Q: What does r2SCAN+rVV10 give for F3 N3 Sb1 Th3 (R3m, No. 160)?
A: The formation energy per atom is -2.81 eV per atom.

Q: What does r2SCAN meta-GGA give for C4 Mo1 Ti1 W2 (P6_3/mmc, No. 194)?
A: The net magnetic moment μ is 0.00 μB per atom.